Computed values

When a surface Al atom (bonded to 5 O, and to N of the adsorbate; 1.9 Å below the adsorbate-free surface's top heavy atom) beside reacted Al(NMe2)3 (turned into C6H19AlN3 (with H from the slab, on Al and O)) on a-Al2O3 (7.2 OH/nm²) (surface concentration Γ = 0.90 nm⁻²) is calculated with HSE06 ΔSCF on r2SCAN+rVV10 geometries (remark: its lab check passed, but had no case like this; one small patch, and a learned potential made the glass; the surface is metastable, as it has a lower form; other products may be lower), the Al 2p3/2 chemical shift referenced to the substrate's own Al 2p3/2 line is 0.43 eV. When a surface Al atom (bonded to 6 Ni and 2 Al, and to N of the adsorbate; 0.3 Å above the adsorbate-free surface's top heavy atom) beside intact adsorbed HNEt2 on NiAl(110) (clean surface) (surface concentration Γ = 1.08 nm⁻²) is calculated with r2SCAN ΔSCF on r2SCAN+rVV10 geometries (remark: its lab check passed, but had no case like this), the Al 2p3/2 chemical shift referenced to the substrate's own Al 2p3/2 line is 0.30 eV, the initial-state Al 2p3/2 chemical shift referenced to the substrate signal is 0.43 eV and the relaxation contribution to the Al 2p3/2 chemical shift with respect to the substrate peak is -0.13 eV. When a surface Al atom (bonded to 6 Ru and 3 Al, and to Ti of the adsorbate; 0.2 Å below the adsorbate-free surface's top heavy atom; one of 2 alike) beside intact adsorbed TiI4 on RuAl(110) (clean surface) (surface concentration Γ = 1.00 nm⁻²) is calculated with RPBE ΔSCF on r2SCAN+rVV10 geometries (remark: its lab check passed, but had no case like this; partly dissociated, with a bond stretched by over 18%; at best metastable, as a reacted form is lower), the Al 2p3/2 chemical shift referenced to the substrate's own Al 2p3/2 line is -0.07 eV.